When CsKAuF6 [Cm] is calculated with r²SCAN shifted to the HSE06 gap, the calculated absorption onset energy minus bandgap is 0.03 eV, the direct absorption onset at α = 10 μm⁻¹ is 4.62 eV, the linear absorption coefficient (direct transitions, 589 nm) is 0.00 per μm and the ideal solar cell efficiency η (thickness L = 0.5 μm, direct absorption) is 5.0 %.

When Tl$_4$Y$_3$BiS$_8$ [R-3m] is calculated with r²SCAN+rVV10 shifted to the HSE06 gap, the calculated absorption onset energy minus bandgap is 0.74 eV, the direct absorption onset at α = 10 μm⁻¹ is 2.90 eV, the linear absorption coefficient (direct transitions, 589 nm) is 0.00 per μm and the ideal solar cell efficiency η (thickness L = 0.5 μm, direct absorption) is 10.2 %.

When Li3NdY2Se6 [C2/m] is calculated with r²SCAN shifted to the HSE06 gap (remark: 4f levels left out), the calculated absorption onset energy minus bandgap is 1.09 eV, the direct absorption onset at α = 10 μm⁻¹ is 3.46 eV, the linear absorption coefficient (direct transitions, 589 nm) is 0.00 per μm and the ideal solar cell efficiency η (thickness L = 0.5 μm, direct absorption) is 1.4 %.

We ran r²SCAN+rVV10 shifted to the HSE06 gap on K$_2$UTiSe$_4$ [P2/m] and found that its calculated absorption onset energy minus bandgap is 0.04 eV, its direct absorption onset at α = 10 μm⁻¹ is 1.52 eV, its linear absorption coefficient (direct transitions, 589 nm) is 24 per μm and its ideal solar cell efficiency η (thickness L = 0.5 μm, direct absorption) is 31.3 %.

We ran r²SCAN+rVV10 shifted to the HSE06 gap on C8H7O2RbTe [P21/c] and found that its calculated absorption onset energy minus bandgap is 0.11 eV, its direct absorption onset at α = 10 μm⁻¹ is 3.40 eV, its linear absorption coefficient (direct transitions, 589 nm) is 0.00 per μm and its ideal solar cell efficiency η (thickness L = 0.5 μm, direct absorption) is 7.4 %.

When BaAg2GeSe2S2 [C2] is calculated with r²SCAN+rVV10 shifted to the HSE06 gap, the calculated absorption onset energy minus bandgap is 1.25 eV, the direct absorption onset at α = 10 μm⁻¹ is 3.20 eV, the linear absorption coefficient (direct transitions, 589 nm) is 0.32 per μm and the ideal solar cell efficiency η (thickness L = 0.5 μm, direct absorption) is 9.9 %.

We ran r²SCAN shifted to the HSE06 gap on Ca$_3$GaN$_3$ [Cmcm] and found that its calculated absorption onset energy minus bandgap is 0.07 eV, its direct absorption onset at α = 10 μm⁻¹ is 2.39 eV, its linear absorption coefficient (direct transitions, 589 nm) is 3.4 per μm and its ideal solar cell efficiency η (thickness L = 0.5 μm, direct absorption) is 29.1 %.

We ran r²SCAN shifted to the HSE06 gap on AuP [Imma] and found that its calculated absorption onset energy minus bandgap is 0.73 eV, its direct absorption onset at α = 10 μm⁻¹ is 2.22 eV, its linear absorption coefficient (direct transitions, 589 nm) is 4.6 per μm and its ideal solar cell efficiency η (thickness L = 0.5 μm, direct absorption) is 15.3 %.

When Ra$_3$TiS$_5$ [I4/mcm] is calculated with r²SCAN+rVV10 shifted to the HSE06 gap, the calculated absorption onset energy minus bandgap is 0.34 eV, the direct absorption onset at α = 10 μm⁻¹ is 2.98 eV, the linear absorption coefficient (direct transitions, 589 nm) is 0.00 per μm and the ideal solar cell efficiency η (thickness L = 0.5 μm, direct absorption) is 8.2 %.

When Tm$_6$ReO$_{12}$ [R-3] is calculated with r²SCAN shifted to the HSE06 gap (remark: 4f levels left out), the calculated absorption onset energy minus bandgap is 0.15 eV, the direct absorption onset at α = 10 μm⁻¹ is 4.04 eV, the linear absorption coefficient (direct transitions, 589 nm) is 0.019 per μm and the ideal solar cell efficiency η (thickness L = 0.5 μm, direct absorption) is 8.9 %.

When Mn$_3$TeO$_6$ [R-3] is calculated with r²SCAN+U shifted to the HSE06 gap, the calculated absorption onset energy minus bandgap is 0.65 eV, the direct absorption onset at α = 10 μm⁻¹ is 4.30 eV, the linear absorption coefficient (direct transitions, 589 nm) is 0.00 per μm and the ideal solar cell efficiency η (thickness L = 0.5 μm, direct absorption) is 3.5 %.

When K$_3$ZrSe$_3$ [C2/m] is calculated with r²SCAN+rVV10 shifted to the HSE06 gap, the calculated absorption onset energy minus bandgap is 0.34 eV, the direct absorption onset at α = 10 μm⁻¹ is 3.35 eV, the linear absorption coefficient (direct transitions, 589 nm) is 4.0 per μm and the ideal solar cell efficiency η (thickness L = 0.5 μm, direct absorption) is 23.1 %.